DFT results

## ordered CaSe0.8S0.2 (Immm)
r²SCAN+rVV10 results
electron effective mass m_e* along the b direction: 0.39 mₑ
electron mass parallel to the a-axis: 0.41 mₑ
electron effective mass along [001]: 0.43 mₑ